PBEsol run on CuAu-type NiPt finished: resistivity ρa at room temperature = 4.2 uOhm cm, ρc(300 K) = 5.0 uOhm cm
r2SCAN run on K2Ga2O(BO3)2 (P321) finished: refractive index for light polarized perpendicular to the c axis = 1.615, refractive index nc (E ∥ c) = 1.541
r2SCAN+rVV10 run on orthorhombic SrLaAuSeS₂ (Cmcm, orthorhombic) (remark: has imaginary modes) finished: maximum imaginary frequency in the phonon spectrum (given as negative) = -26 cm^-1, upper limit of the phonon spectrum = 277 cm^-1, highest zone-centre LO frequency = 272 cm^-1
r2SCAN run on orthorhombic Y₂Si₂O₇ (Pnma, orthorhombic) finished: shortest Si–O bond length = 1.61 angstrom, shortest Y–O bond length = 2.22 angstrom
r2SCAN run on tetragonal BaAuSn₃ intermetallic (I4mm, tetragonal) finished: free-carrier plasma frequency = 4.5 eV, rms Fermi velocity √⟨v_F²⟩ = 0.98 ×10⁶ m/s, Allen–Dynes logarithmically averaged phonon energy = 8.6 meV, root-mean-square phonon energy ħω_2 weighted by electron–phonon coupling = 11 meV, product λ⟨ω²⟩ of electron-phonon coupling strength and mean-square phonon energy = 38 meV², phonon energy at which the cumulative electron-phonon coupling λ(ω) reaches half its total = 8.5 meV
r2SCAN run on Cu2MgSiS4 (I-42m) finished: energy above the convex hull = 3 meV per atom, cohesive energy per atom = 4.09 eV atom⁻¹, density ρ = 3.44 g/cm3 [experiment: Cu2MgSiS4 (orthorhombic, Pmn21): density 3.392 g/cm³ (from X-ray cell)]
r2SCAN+U and HSE06 run on rhombohedral Mg₂FeNbO₆ (magnesium iron niobium oxide) (R3, rhombohedral) finished: wavenumber ν̃ of the most intense IR line = 411 cm^-1, intensity of the strongest IR band = 1937 km/mol, total intensity of the IR-active modes = 11364 km/mol, highest polar LO phonon frequency = 801 cm^-1
r2SCAN with spin–orbit coupling run on orthorhombic ordered Mg₀.₂₅Cd₀.₇₅O (Cmmm, orthorhombic), n-type carriers (remark: The undoped crystal's own electrons and holes change the coefficient by 10 μV/K or more up to 10¹⁸ per cm³ at 600 K and up to 10¹⁹ at 900 K, and the second set's often at heavier doping and lower temperature too. Those values hang on the gap, and on giving electrons and holes the same relaxation time. r2SCAN usually makes a gap too narrow. HSE06 gives these bands a gap of 1.33 eV) finished: peak τ-scaled power factor σS²/τ at room temperature = 1.8 ×10¹⁰ W/(m K² s), peak τ-scaled power factor σS²/τ at 600 K = 4.9 ×10¹⁰ W/(m K² s), peak τ-scaled power factor σS²/τ at 900 K = 8.8 ×10¹⁰ W/(m K² s)